Simulation summary

Calculations on intermetallic RuCu₄Al₅ (space group No. 123) with MACE-MPA-0 (machine-learned potential) yield an elastic constant C44 of 75.97 GPa, a Poisson's ratio (Hill average) of 0.324, a longitudinal speed of sound in a polycrystal of 5.827 km/s, a transverse speed of sound in a polycrystal of 2.972 km/s and an elastic Debye temperature of 418.7 K.
Calculations on Rh9 Sb2 Ti1 (space group No. 164) with PET-OMAD-S (machine-learned potential) yield an elastic constant C44 of 92.40 GPa, a Poisson's ratio (Hill average) of 0.280, a longitudinal speed of sound in a polycrystal of 5.507 km/s, a transverse speed of sound in a polycrystal of 3.042 km/s and an elastic Debye temperature of 413.7 K.
With PET-OMAD-S (machine-learned potential), we obtain for C2 Nb1 Si1 (space group No. 160) an elastic constant C44 of 47.69 GPa, a Poisson's ratio (Hill average) of 0.326, a longitudinal speed of sound in a polycrystal of 7.782 km/s, a transverse speed of sound in a polycrystal of 3.958 km/s and an elastic Debye temperature of 574.1 K.
Calculations on magnesium mercury oxide (Mg₆HgO₇) (space group No. 139) with SevenNet-0 (machine-learned potential) yield an elastic constant C44 of 69.78 GPa, a Poisson's ratio (Hill average) of 0.314, a longitudinal speed of sound in a polycrystal of 6.792 km/s, a transverse speed of sound in a polycrystal of 3.535 km/s and an elastic Debye temperature of 534.1 K.
Calculations on copper tin telluride (CuSnTe₂) (space group No. 166) with MACE-MPA-0 (machine-learned potential) yield an elastic constant C44 of 13.64 GPa, a Poisson's ratio (Hill average) of 0.423, a longitudinal speed of sound in a polycrystal of 2.872 km/s, a transverse speed of sound in a polycrystal of 1.047 km/s and an elastic Debye temperature of 119.6 K.
With PET-OMAD-S (machine-learned potential), we obtain for ordered WZr₀.₅Ti₀.₅N₂ (space group No. 156) an elastic constant C44 of 139.5 GPa, a Poisson's ratio (Hill average) of 0.287, a longitudinal speed of sound in a polycrystal of 6.495 km/s, a transverse speed of sound in a polycrystal of 3.551 km/s and an elastic Debye temperature of 543.3 K.
Calculations on scandium orthoarsenate (space group No. 88) with PBEsol yield an elastic constant C44 of 58.68 GPa, a highest zone-centre vibration of the computed cell of 783.0 cm⁻¹, a Poisson's ratio (Hill average) of 0.307, a longitudinal speed of sound in a polycrystal of 7.458 km/s, a transverse speed of sound in a polycrystal of 3.936 km/s and an elastic Debye temperature of 603.5 K.
With PET-OMat-S+D3(BJ) (machine-learned potential), we obtain for As1 Mg4 P2 Rb1 (space group No. 123) an elastic constant C44 of 10.17 GPa and a Poisson's ratio (Hill average) of 0.253.
Calculations on ordered InAs₀.₅Sb₀.₅ (space group No. 115) with PBEsol yield an elastic constant C44 of 29.54 GPa, a Poisson's ratio (Hill average) of 0.297, a Vickers hardness (empirical estimate) of 3.413 GPa, a longitudinal speed of sound in a polycrystal of 3.727 km/s, a transverse speed of sound in a polycrystal of 2.002 km/s and an elastic Debye temperature of 211.0 K.
With GFN1-xTB (tight binding), we obtain for Sn3Si5 (space group I-42m) an elastic constant C44 of 33.50 GPa, a Poisson's ratio (Hill average) of 0.330, a Vickers hardness (empirical estimate) of 4.281 GPa, a longitudinal speed of sound in a polycrystal of 5.259 km/s, a transverse speed of sound in a polycrystal of 2.651 km/s and an elastic Debye temperature of 300.5 K.
Calculations on Co2AuSi2 (space group P4/mbm) with MACE-MPA-0 (machine-learned potential) yield an elastic constant C44 of 20.20 GPa, a Poisson's ratio (Hill average) of 0.439, a longitudinal speed of sound in a polycrystal of 4.794 km/s, a transverse speed of sound in a polycrystal of 1.581 km/s and an elastic Debye temperature of 231.6 K.
With PET-MAD-S 1.6 (machine-learned potential), we obtain for thallium bismuth selenide (Tl₃BiSe₄) (space group No. 139) an elastic constant C44 of 10.80 GPa, a Poisson's ratio (Hill average) of 0.335, a longitudinal speed of sound in a polycrystal of 2.685 km/s, a transverse speed of sound in a polycrystal of 1.336 km/s and an elastic Debye temperature of 146.1 K.
With PBEsol, we obtain for scandium palladium arsenide (ScPdAs) (space group No. 216) an elastic constant C44 of 60.53 GPa, a Poisson's ratio (Hill average) of 0.339, a longitudinal speed of sound in a polycrystal of 5.146 km/s, a transverse speed of sound in a polycrystal of 2.542 km/s and an elastic Debye temperature of 321.1 K.
Calculations on intermetallic MgHfIrZn (space group No. 216) with PBEsol yield an elastic constant C44 of 83.53 GPa, a Drude plasma energy (mean over directions) of 4.730 eV, a resistivity times mean free path, ρλ (mean over directions) of 11.22 10⁻¹⁶ Ω m², a Poisson's ratio (Hill average) of 0.341, a longitudinal speed of sound in a polycrystal of 4.263 km/s and a transverse speed of sound in a polycrystal of 2.094 km/s.
With SevenNet-l3i5 (machine-learned potential), we obtain for Ag1 Ba2 O6 Sb1 (space group No. 87) an elastic constant C44 of 19.60 GPa, a Poisson's ratio (Hill average) of 0.353, a longitudinal speed of sound in a polycrystal of 4.487 km/s, a transverse speed of sound in a polycrystal of 2.139 km/s and an elastic Debye temperature of 288.0 K.
With PBEsol, we obtain for silver tantalum telluride (Ag₃TaTe₄) (space group No. 215) an elastic constant C44 of 8.82 GPa, a Poisson's ratio (Hill average) of 0.286, a longitudinal speed of sound in a polycrystal of 2.353 km/s, a transverse speed of sound in a polycrystal of 1.288 km/s and an elastic Debye temperature of 135.5 K.